compound, space group, system, method, remark, lowest optical phonon at the zone centre (negative if imaginary) [cm⁻¹]
ScWF6 (scandium tungsten fluoride), "Fm-3m, no. 225", -, HSE06 hybrid DFT, doubtful: the result may have an error that comes from the set-up or the analysis, -1504
Ta-W-Mo compound Ta3W2Mo, "P4/mmm, no. 123", -, PET-OMat-S (machine-learned potential), -, 66.85
Sn3Ge5, Cm, "+3% biaxial strain in the (001) plane, other dimensions held", MACE-MPA-0 (machine-learned potential), -, 46.51
BeZnTe2, P3m1, -, PET-OMAD-S+D3(BJ) (machine-learned potential), -, 51.97
ordered In0.75Al0.25Sb0.25As0.75, "Pmm2, no. 25", P = 2 GPa, DFT (PBEsol), -, 38.43
Nb3Se2 (niobium selenide), "R-3m, no. 166", -, DFT (PBEsol), -, -99.30
KLaTi2O6 (potassium lanthanum titanium oxide), "Imm2, no. 44", -, BEEF-vdW, -, -141.7
InGaAsP, P-4m2, +0.75% uniaxial strain along [001], PET-OMat-S (machine-learned potential), -, 50.90
K2PbHfTe4 (potassium lead hafnium telluride), "P2/m, no. 10", P = 1 GPa, PET-OMAD-S (machine-learned potential), -, 33.52
Fe2Ga2S5, P-3m1, -, r2SCAN+rVV10, not the ground state, -413.4
Lu2AsBi, "R-3m, no. 166", "ε_biax = +2.4% in the (0001) plane, all other strains zero", r2SCAN meta-GGA, -, 76.35
TiRh2Ge2 (titanium rhodium germanide), "I4/mmm, no. 139", -, DFT (PBEsol), -, 86.73